First-principles data

Crystal & Symmetry & Functional & Result \\
\hline
AuMnSe2 & No. 166 & r2SCAN & states at the Fermi level per eV per atom of its element (Mn 3d) 0.28; states at the Fermi level per eV per atom of its element (Au 5d) 0.069; states at the Fermi level per eV per atom of its element (Se 4p) 0.32 \\
Y2NiMnO6 & C2/m & r2SCAN+U & mean Bader basin volume (Y) 12.4 Å³; mean Bader basin volume (Ni) 8.1 Å³; mean Bader basin volume (Mn) 6.5 Å³; mean Bader basin volume (O) 11.6 Å³ \\
La3SbSe2 & No. 71 & r2SCAN+rVV10 & absorption of a small sphere in water (400 to 700 nm) 13 μm²/μm³; absorption of a small sphere in water (700 to 1350 nm) 22 μm²/μm³ \\
Cu3YPb2Sr2O8 & No. 53 & r2SCAN+U & volume 14.4 Å³ per atom \\
sodium diselenide (Na2Se2) & No. 194 & r2SCAN+rVV10 & electrons per atom (filled shells, Se 4p) 4.8; band centre from the valence band top (filled shells, Se 4p) -2.27 eV \\
LiSiBO4 & I-4 & r2SCAN & mean electron mass 0.58 electron masses \\
CrTl3Sb2Se6 & No. 12 & r2SCAN+rVV10 & electrons per atom (filled shells, Tl 6s) 1.9; band centre from the valence band top (filled shells, Tl 6s) -5.35 eV; electrons per atom (filled shells, Tl 6p) 1.0; electrons per atom (filled shells, Cr 3d) 4.7; band centre from the valence band top (filled shells, Cr 3d) -2.64 eV; electrons per atom (filled shells, Sb 5s) 1.9 \\
GaPd3Ca2Si4 & No. 115 & r2SCAN & quadrupole coupling size (Ga) 16.4 MHz; highest NQR line (Ga) 8.19 MHz \\